Computed values

crystal & system & theory & remark & thermochemical threshold energy at 0 K [eV] \\
\hline
dissociative electron attachment to gas-phase IrBr yielding Br⁻ and Ir & - & PBE0-D3(BJ)//ωB97X-D3(BJ) & not checked against measurements & -0.23 \\
dissociative electron attachment to gas-phase GaOF yielding GaO⁻ + F & - & r2SCAN-D4//ωB97X-D3(BJ) & not checked against measurements & 2.19 \\
the gas-phase dissociative electron attachment e⁻ + ZrEt4 → ZrEt3⁻ + C2H5 & - & PBE0-D3(BJ)//ωB97X-D3(BJ) & not checked against measurements & 2.46 \\
the gas-phase dissociative ionization e⁻ + ScCl2(OiPr) → ScCl(OiPr) + Cl⁺ + 2 e⁻ & - & ωB97M-V//ωB97X-D3(BJ) & not checked against measurements & 18.23 \\
the gas-phase dissociative ionization e⁻ + C2F → C2 + F⁺ + 2 e⁻ & parent molecule: fluoroethynyl radical & B2GP-PLYP-D3(BJ)//ωB97X-D3(BJ) & not checked against measurements & 22.10 \\
the gas-phase dissociative ionization e⁻ + GeCl2(OtBu) → GeCl(OtBu)⁺ + Cl + 2 e⁻ & - & r2SCAN-D4//ωB97X-D3(BJ) & not checked against measurements & 11.07 \\
the gas-phase dissociative electron attachment e⁻ + Hnacnac → CH3NHCCHC(CH3)NCH3⁻ + CH3 & parent molecule: N,N'-dimethyl-2,4-pentanediimine (enamine) & B2GP-PLYP-D3(BJ)//ωB97X-D3(BJ) & not checked against measurements & 2.99 \\
polar dissociation of an isolated CoF(NH₂) molecule to CoF⁺ and NH₂⁻ by electron impact & - & B2GP-PLYP-D3(BJ)//ωB97X-D3(BJ) & not checked against measurements & 11.50 \\